Formula  System  Method  Remark  Result
HF-induced rupture of the Zn–O bond of Zn(OH)(H2O)2–OIn(OH)2(H2O) in aqueous medium (cluster representing an oxide of In, Ga, Zn or Sn, like IGZO or ITO)  3 further explicit waters, etchant at 1 mol/L, a path on which the metal first binds the new group  ωB97M-V/SMD//B3LYP-D4  this method missed its lab check; includes the metal's uptake of water; the metal may hold too few waters; forms with a further bridge, which can be much lower, were left out  reactant complex (RC) electronic energy relative to infinitely separated reactants -111.7 kJ mol⁻¹; electronic energy of the second transition state relative to the separated reactants (Zn-O forms and Zn-O breaks) -75.8 kJ/mol
the aqueous cleavage of the Si-O bond of SiF3-OSiH3 (a cluster model of SiO2) by HF  2 further explicit waters, etchant at 1 mol/L, associative path  ωB97M-V/SMD//B3LYP-D4  this method missed its lab check  reactant complex (RC) electronic energy relative to infinitely separated reactants -26.8 kJ mol⁻¹; E_elec rel. to isolated reactants (TS1, Si-F formation/H transfer) -22.1 kJ mol⁻¹; electronic energy of INT1 (adduct) relative to the isolated reactants -52.8 kJ mol⁻¹; electronic energy of the second transition state relative to the separated reactants, Si-O forms and H transfer -27.3 kJ mol⁻¹; ΔE_elec of INT2 (adduct) vs. separated reactants -60.9 kJ mol⁻¹; relative electronic energy of TS3 (Si-O scission, separated reactants set to zero) -32.9 kJ mol⁻¹
aqueous cleavage of the Ge-O bond of Ge(GeH3)2(OH)-OGeH3 (a cluster model of germanium's native oxide) by H2O2 (keeping its O-O bond)  3 further explicit waters, etchant at 1 mol/L, associative path  ωB97M-V/SMD//B3LYP-D4  this method missed its lab check  reactant complex (RC) electronic energy relative to infinitely separated reactants -51.1 kJ mol⁻¹; electronic energy change from the isolated reactants to the first TS (germanium–oxygen bond formation and 2 hydrogen transfers) 28.9 kJ mol⁻¹; electronic energy of INT1 (adduct) relative to the isolated reactants 20.2 kJ mol⁻¹; electronic energy of TS2 (H transfer) relative to the separated reactants 24.7 kJ mol⁻¹; ΔE_elec of INT2 (adduct) vs. separated reactants 17.1 kJ mol⁻¹; electronic energy of transition state 3, in which Ge-O breaks and 2 H are transferred, measured from the separated reactants 38.7 kJ mol⁻¹
the aqueous cleavage of the Si-O bond of SiF3-OSiH3 (a cluster model of SiO2) by HF2⁻  4 further explicit waters, etchant at 1 mol/L, associative path  ωB97M-V/SMD//B3LYP-D4  this method missed its lab check  reactant complex (RC) electronic energy relative to infinitely separated reactants -33.5 kJ mol⁻¹; E_elec rel. to isolated reactants (TS1, Si-F formation/H transfer) -27.6 kJ mol⁻¹; electronic energy of INT1 (adduct) relative to the isolated reactants -84.5 kJ mol⁻¹; electronic energy of the second transition state relative to the separated reactants (Si-F forms and 3 H transfers) -60.4 kJ/mol; ΔE_elec of INT2 (adduct) vs. separated reactants -117.7 kJ mol⁻¹; relative electronic energy of TS3 (Si-O scission, separated reactants set to zero) -88.6 kJ mol⁻¹
the aqueous cleavage of the Ga-N bond of GaF2(H2O)-NHGa(OH)2(H2O) (a cluster model of GaN) by H3PO4  3 further explicit waters, etchant at 1 mol/L, a path on which the metal first binds the new group  ωB97M-V/SMD//B3LYP-D4  this method missed its lab check; includes the metal's uptake of water; the metal may hold too few waters; forms with a further bridge, which can be much lower, were left out  reactant complex (RC) electronic energy relative to infinitely separated reactants -117.7 kJ mol⁻¹; electronic energy ΔE of the first TS (formation of the gallium-oxygen bond) with the isolated reactants as zero -78.1 kJ mol⁻¹; INT electronic energy vs. separated reactants (non-water ligand added to metal, target bond unbroken) -134.4 kJ mol⁻¹; Eel(TS2, Ga–N breaking and 2 H transfers) − Eel(separated reactants) -60.6 kJ mol⁻¹; E_elec(PC) rel. to isolated reactants -152.4 kJ mol⁻¹
Si-H bond of Si(SiH3)(OH)2-H, a cluster model of Si, cleaved in water by HF2⁻ with NH4⁺  3 further explicit waters, etchant at 1 mol/L, its parts already together, associative path  ωB97M-V/SMD//B3LYP-D4  this method missed its lab check  reactant complex (RC) electronic energy relative to infinitely separated reactants -47.0 kJ mol⁻¹; electronic energy ΔE of the first TS (formation of the silicon-fluorine bond) with the isolated reactants as zero -8.4 kJ mol⁻¹; electronic energy of the adduct intermediate relative to the separated reactants -34.6 kJ mol⁻¹; electronic energy of the second transition state relative to the separated reactants (Si-H breaks and 2 H transfers) 3.9 kJ/mol; E_elec(PC) rel. to isolated reactants -123.4 kJ mol⁻¹
the aqueous cleavage of the Al-O bond of Al(OH)2(H2O)-OAl(OH)2(H2O) (a cluster model of Al2O3) by HBr  3 further explicit waters, etchant at 1 mol/L, its parts already together, direct path with no adduct  ωB97M-V/SMD//B3LYP-D4  this method missed its lab check; includes the metal's uptake of water; the metal may hold too few waters; forms with a further bridge, which can be much lower, were left out  reactant complex (RC) electronic energy relative to infinitely separated reactants -134.9 kJ mol⁻¹; E_elec(PC) rel. to isolated reactants -91.7 kJ mol⁻¹
aqueous-phase Sn–N bond scission by F⁻ in the model cluster SnF3-NHSn(OH)3 for the oxidised surface of tin nitride  3 further explicit waters, etchant at 1 mol/L, a path on which the metal first binds the new group  ωB97M-V/SMD//B3LYP-D4  this method missed its lab check; includes the metal's uptake of water; the metal may hold too few waters; forms with a further bridge, which can be much lower, were left out  reactant complex (RC) electronic energy relative to infinitely separated reactants -262.8 kJ mol⁻¹; electronic energy ΔE of the first TS (formation of the tin-fluorine bond) with the isolated reactants as zero -229.4 kJ mol⁻¹; INT electronic energy vs. separated reactants (non-water ligand added to metal, target bond unbroken) -307.2 kJ mol⁻¹; electronic energy of the second transition state relative to the separated reactants (Sn-O forms and Sn-N breaks) -197.1 kJ/mol; E_elec(PC) rel. to isolated reactants -304.6 kJ mol⁻¹